{"compound": "O vacancy near the amorphous SiO2/amorphous InGaZnO4 interface", "system": "0.3 Å deep in the a-SiO2 layer measured from interface 1, bonded to 1 In, 1 Si and 1 Zn", "method": "TASK", "remark": "one site in one model; a metastable level in HSE06; a nearby site is lower; a lower state of another sort isn't counted; not converged with the cell's size; the same calculation in HSE06 missed its lab check", "transition level above valence band of amorphous InGaZnO4 (+2/+1) [eV]": 2.24}
{"compound": "defect complex of Al_Ga and F near the interface of amorphous Al2O3 on amorphous InGaZnO4", "system": "at a depth of 0.4 Å in amorphous InGaZnO4 from interface 1", "method": "TASK", "remark": "one site in one model; the glass itself may hold the carrier; includes a wider rearrangement of the stack; the same calculation in HSE06 missed its lab check", "transition level above valence band of amorphous InGaZnO4 (+2/-1) [eV]": 0.75, "transition level above valence band of amorphous InGaZnO4 (+1/-1) [eV]": 0.58}